First-principles data

Zr2CdAl (P4/mmm, no. 123); DFT-PBEsol; cell volume per atom: 19.7 Å³ per atom
Ca3PClBr2 (P4/mmm, no. 123); DFT-PBEsol; calculated Eg (direct): 1.542 eV
NaBaTiBiO6 (F-43m), +0.5% biaxial strain in the (001) plane; evGW0@r²SCAN; calculated VBM–CBM gap: 2.68 eV
V6PdSn (P3); PET-OMAD-S (machine-learned potential) (remark: without LO-TO splitting); top zone-centre optical mode: 273 cm^-1